First-principles data

rev-vdW-DF2 predicts that Nb_2 cluster on the clean m-HfO2(-111) surface (most stable configuration found, no reaction with the surface) (remark: the same calculation in r2SCAN+rVV10 missed its lab check; rests on an intact structure that is metastable against reacting with the surface) has an energy per atom to break the cluster up completely into isolated adatoms on the surface of 1.56 eV and a detachment energy of one atom to an isolated adatom of 3.13 eV.